Task: estimate the r2SCANh result for Sr7W4O19 in C2/m.
Answer: calculated electronic band gap 4.06 eV

Task: estimate the r2SCAN+rVV10 result for Zn8Te7Se in P-42m, tetragonal.
Answer: mass density 5.66 g/cm^3, decomposition energy ΔEd (compound minus competing phases) 8 meV atom⁻¹ and cohesive energy Ec 2.65 eV atom⁻¹

Q: What does HSE06 give for CuGa2AsSe2 in I-4m2, tetragonal (temperature: 300, grain: 1)?
A: The HSE06 κph(300 K) along the crystallographic c axis from the Peierls–Boltzmann equation is 6.15 W/m-K.

Task: estimate the r2SCAN result for Ti6Ni7 in I4/mmm (wavelength: 633, thickness: 10).
Answer: b* -7, chroma 8, solar absorption efficiency of a flat surface 44 %, daylight transmittance at a film thickness of 10 nm 26 %, hyperbolic window width ΔE 0.00 eV and difference in %R between polarizations (λ = 633 nm) 6 points

Task: estimate the r2SCAN result for Hf3Zr9O4 in R32, rhombohedral.
Answer: mass density 8.30 g/cm^3, decomposition energy ΔEd (compound minus competing phases) 4 meV atom⁻¹, cohesive energy Ec 6.61 eV atom⁻¹ and total DOS at the Fermi energy 0.35 per eV per atom

Task: estimate the r2SCAN result for AgZn2InTe4 in I-42m.
Answer: clamped-ion dielectric permittivity ε(∞) 8.69

Task: estimate the r2SCAN result for a (11-20)-oriented Mn2Fe3Al4 surface in P-3m1, trigonal.
Answer: electron work function 4.62 eV

Q: What does full matrix elements in PBEsol, on HSE06's bands give for RbErO2 in R-3m, rhombohedral?
A: The μn computed using full matrix elements is 51 cm²/Vs.